DFT results

The (100) surface of CaCo2P2 in I4/mmm (3.8 Å film) was studied in PET-OMat-S (machine-learned potential), where its γ_surf equals 1.27 J/m2. The (110) surface of HfIrCoAl in F-43m (4.3 Å film) was studied in DFT-LDA (remark: doubtful: it includes the strain energy of another functional's geometry), where its γ_surf equals 2.10 J/m2. the orthorhombic PtEr (100) surface in Pnma (film 3.5 angstroms in thickness) was studied in DFT (PBEsol), where its γ_surf equals 1.27 J/m2. Within r2SCAN meta-GGA, the trigonal AlCo (11-20) surface in P3m1 (film 5.3 angstroms in thickness) is found to have a γ_surf of 1.67 J/m2. Within HSE06 hybrid DFT, the tetragonal Fe4RuTi5 (110) surface in P4/mmm (film 8.3 angstroms in thickness) (remark: doubtful: it includes the strain energy of another functional's geometry) is found to have a γ_surf of 3.27 J/m2. The (0001) surface of Sc4IrCo2 in R-3m (14.2 Å film) was studied in r2SCAN meta-GGA, where its γ_surf equals 1.06 J/m2. the monoclinic CoNb2Si2 (010) surface in C2/m (film 5.5 angstroms in thickness) was studied in HSE06 hybrid DFT (remark: doubtful: it includes the strain energy of another functional's geometry), where its γ_surf equals 3.02 J/m2. the rhombohedral AuPtRh2Mg4 (10-10) surface in R-3m (film 3.8 angstroms in thickness) was studied in HSE06 hybrid DFT (remark: doubtful: it includes the strain energy of another functional's geometry), where its γ_surf equals 1.61 J/m2. the monoclinic Ag2ThNa2Se4 (001) surface in C2/m (film 13.9 angstroms in thickness) was studied in vdW-DF2 (remark: doubtful: it includes the strain energy of another functional's geometry), where its γ_surf equals 0.28 J/m2. Within PET-MAD-S 1.6 (machine-learned potential), the orthorhombic SnZr2 (001) surface in Pnma (film 9.1 angstroms in thickness) is found to have a γ_surf of 1.80 J/m2. The (100) surface of Au5Ag4 in I4/mmm (4.3 Å film) was studied in EAM (force field), where its γ_surf equals 1.17 J/m2. the tetragonal BiBaLi (100) surface in P4/nmm (film 14.9 angstroms in thickness) was studied in DFT-LDA (remark: doubtful: it includes the strain energy of another functional's geometry), where its γ_surf equals 0.66 J/m2. Within vdW-DF-cx, the tetragonal Ga3PtMg (100) surface in I4mm (film 7.6 angstroms in thickness) (remark: doubtful: it includes the strain energy of another functional's geometry) is found to have a γ_surf of 1.09 J/m2. Within optPBE-vdW, the orthorhombic RhSr2BaO5 (010) surface in Immm (film 8.9 angstroms in thickness) (remark: doubtful: it includes the strain energy of another functional's geometry) is found to have a γ_surf of 1.61 J/m2. the tetragonal CuAuNi2 (100) surface in I-4m2 (film 3.7 angstroms in thickness) was studied in DFT (PBEsol), where its γ_surf equals 1.91 J/m2. the rhombohedral BiSnIn2Au2 (11-20) surface in R3m (film 4.6 angstroms in thickness) was studied in HSEsol (remark: doubtful: it includes the strain energy of another functional's geometry), where its γ_surf equals 0.64 J/m2. Within DFT (PBEsol), the chalcopyrite GaCuTe2 (110) surface (film 8.5 angstroms in thickness) is found to have a γ_surf of 0.40 J/m2. Within r2SCAN+D3(BJ), the (010) surface of BeCdSe2 in Pmc21 (20.9 Å film) is found to have a γ_surf of 0.59 J/m2. the tetragonal Zn2MgS3 (100) surface in I-4m2 (film 3.8 angstroms in thickness) was studied in AM05 (remark: doubtful: it includes the strain energy of another functional's geometry), where its γ_surf equals 0.44 J/m2. Within DFT (PBEsol), the monoclinic Sn2NiCu2Au (100) surface in C2/m (film 6.5 angstroms in thickness) is found to have a γ_surf of 0.92 J/m2. The (110) surface of TaAu4 in I4/mmm (4.1 Å film) was studied in DFT (PBEsol), where its γ_surf equals 1.59 J/m2. the monoclinic TaLuO4 (110) surface in C2/m (film 11.3 angstroms in thickness) was studied in HSE06 hybrid DFT, where its γ_surf equals 0.70 J/m2. Within DFT (PBEsol), the monoclinic ZnNaKO2 (001) surface in C2/c (film 4.4 angstroms in thickness) is found to have a γ_surf of 0.45 J/m2. the hexagonal Al3PtMg3Ge2 (10-10) surface in P-62m (film 17.5 angstroms in thickness) was studied in PET-OMAD-S (machine-learned potential), where its γ_surf equals 0.99 J/m2. Within DFT-LDA, the orthorhombic BiPbO2Cl (110) surface in Cmcm (film 10.2 angstroms in thickness) is found to have a γ_surf of 0.58 J/m2. Within HSE06 hybrid DFT, the (11-20) surface of KZnP in P-6m2 (6.0 Å film) is found to have a γ_surf of 0.56 J/m2. the orthorhombic InZnNO (100) surface in Pca2_1 (film 5.9 angstroms in thickness) was studied in SOGGA (remark: doubtful: it includes the strain energy of another functional's geometry), where its γ_surf equals 1.06 J/m2. Within HSE06 hybrid DFT, the (110) surface of Ag2Al in P4/nmm (8.1 Å film) (remark: doubtful: it includes the strain energy of another functional's geometry) is found to have a γ_surf of 0.85 J/m2. the trigonal CuAg8 (0001) surface in P-31m (film 6.9 angstroms in thickness) was studied in DFT (PBEsol), where its γ_surf equals 1.00 J/m2. The (001) surface of BaCuAs in P213 (16.5 Å film) was studied in DFT-LDA (remark: doubtful: it includes the strain energy of another functional's geometry), where its γ_surf equals 0.76 J/m2. Within vdW-DF-C09, the orthorhombic IrV2WO8 (010) surface in Imm2 (film 9.9 angstroms in thickness) (remark: doubtful: it includes the strain energy of another functional's geometry) is found to have a γ_surf of 1.22 J/m2. the orthorhombic Sc2Se (100) surface in Pnma (film 10.8 angstroms in thickness) was studied in HSE12 (remark: doubtful: it includes the strain energy of another functional's geometry), where its γ_surf equals 0.84 J/m2.